| Crystal | Space group | Case | Functional | Remark | Result |
|---|---|---|---|---|---|
| SmMgPd | P-62m | interstitial H | r²SCAN | 4f moments left out | single-atom hydrogen binding energy in the host 0.35 eV; volume change on inserting one H atom 3.8 Å3; change in total magnetization of the cell upon insertion of one H atom 0.00 μ_B |
| hexagonal TiMo₂CN₂ | P6₃/mmc | - | r²SCAN | - | computed electronic band gap 0.0 eV |
| Si: the Si(001) surface with 1 C, 2 F and 1 H added, and 1 Si removed, structure fe9daf | - | - | r²SCAN | - | net change in energy since the start -0.42 eV |
| rhombohedral CrZr₆I₁₂ (chromium zirconium iodide) | R3̄ | - | r²SCAN+rVV10 | - | mean atomic volume 34 A^3/atom |
| rhombohedral BaRuO₅ (barium ruthenium oxide) | R32 | (101̄4) facet | r²SCAN+rVV10 | may be polar | surface energy 0.5 J/m^2 |
| tetragonal YZrSb (yttrium zirconium antimonide) | P4/nmm | (001) facet | GGA-PBE | - | workfunction 2.4 eV |
| 1.55 µm of InP, doped to 1e15 cm⁻³ | - | - | VASP (PBE) | - | breakdown voltage (BV) 51.4 V; tunneling current density at breakdown (log10) 1.00 A/cm²; threshold energy for electron-initiated impact ionization 2.79 eV; drift velocity of electrons at the breakdown electric field 0.644 10⁷ cm/s |
| tetragonal Hf₂CN(110) slab | P4/mmm | - | learned potential, on a structure that it relaxed and DFT didn't | - | E_ads(H) from an ML potential on its own relaxed geometry without DFT relaxation 0.24 eV |
| YNbN2 | R-3m | - | r²SCAN | - | total DOS at the Fermi energy 0.374 per eV per atom |
| CuGaSe₂ grown at 880 °C (anion share 0.62, Cu share 1) with Be at a doping level of 10^19 cm⁻³ | - | - | HSE (33% exact exchange) defect energies with mass action | - | thermodynamic supersaturation -0.447 eV |
| V6C2N | P-31m | (11-21) surface | r²SCAN | - | surface energy 2.8 J/m^2 |
| orthorhombic LaAuAs₂ (lanthanum gold arsenide) | Pnma | (310) facet | r²SCAN+rVV10 | - | surface energy 1.0 J/m^2 |